{"formula": "the gas-phase dissociative ionization e⁻ + BF(NH2) → BF + NH2⁺ + 2 e⁻", "xc": "CCSD(T)//ωB97X-D3(BJ)", "remark": "not checked against measurements", "thermochemical threshold energy at 0 K [eV]": 14.34}
{"formula": "loss of F⁻ from (SiF3)2O on gas-phase electron attachment to leave neutral SiF3OSiF2", "case": "parent molecule: hexafluorodisiloxane", "xc": "r2SCAN-D4//ωB97X-D3(BJ)", "remark": "not checked against measurements", "thermochemical threshold energy at 0 K [eV]": 3.57}
{"formula": "the gas-phase dissociative ionization e⁻ + CF3COOH → CF3CO2⁺ (as loosely held pieces) + H + 2 e⁻", "case": "parent molecule: trifluoroacetic acid", "xc": "PBE0-D3(BJ)//ωB97X-D3(BJ)", "thermochemical threshold energy at 0 K [eV]": 12.27}
{"formula": "the gas-phase ion-pair formation e⁻ + SiF2Br → SiFBr⁺ + F⁻ + e⁻", "xc": "B2GP-PLYP-D3(BJ)//ωB97X-D3(BJ)", "remark": "not checked against measurements", "thermochemical threshold energy at 0 K [eV]": 11.01}
{"formula": "gas-phase dissociative electron attachment e⁻ + HfCp2Cl → HfCpCl + Cp⁻", "xc": "ωB97M-V//ωB97X-D3(BJ)", "remark": "not checked against measurements; a ground state's spin is unsure; spin-contaminated", "thermochemical threshold energy at 0 K [eV]": 2.74}
{"formula": "TiClBr2 + Br⁺ + 2e⁻ channel in the electron ionization of gas-phase TiClBr3", "xc": "B2GP-PLYP-D3(BJ)//ωB97X-D3(BJ)", "remark": "not checked against measurements", "thermochemical threshold energy at 0 K [eV]": 15.17}
{"formula": "reaction SiCl2BrI(g) + e⁻ → SiCl2Br⁺(g) + I(g) + 2e⁻", "xc": "ωB97M-V//ωB97X-D3(BJ)", "remark": "not checked against measurements", "thermochemical threshold energy at 0 K [eV]": 10.70}
{"formula": "gas-phase dissociative ionization e⁻ + GeMe3(Me-amd) → GeMe2(Me-amd)⁺ + CH3 + 2 e⁻", "case": "Me-amd: N,N'-dimethylacetamidinato", "xc": "r2SCAN-D4//ωB97X-D3(BJ)", "remark": "not checked against measurements", "thermochemical threshold energy at 0 K [eV]": 7.49}
{"formula": "gas-phase electron-impact dissociative ionization e + YCl3(NH3) → YCl3⁺ + NH3 + 2e", "xc": "PBE0-D3(BJ)//ωB97X-D3(BJ)", "remark": "not checked against measurements", "thermochemical threshold energy at 0 K [eV]": 11.86}
{"formula": "CoCl2⁻ + NH2 channel of dissociative attachment to CoCl2(NH2) in the gas phase", "xc": "B2GP-PLYP-D3(BJ)//ωB97X-D3(BJ)", "remark": "not checked against measurements; an electronic state is unsure; spin-contaminated", "thermochemical threshold energy at 0 K [eV]": -1.69}
{"formula": "dissociative electron attachment to gas-phase AuF2 yielding AuF⁻ + F", "xc": "ωB97M-V//ωB97X-D3(BJ)", "remark": "not checked against measurements; includes a large, rough spin-orbit shift", "thermochemical threshold energy at 0 K [eV]": 0.94}
{"formula": "reaction CH2SiH3(g) + e⁻ → SiH3(g) + CH2⁻(g)", "case": "parent molecule: silylmethyl radical", "xc": "B2GP-PLYP-D3(BJ)//ωB97X-D3(BJ)", "remark": "not checked against measurements", "thermochemical threshold energy at 0 K [eV]": 3.57}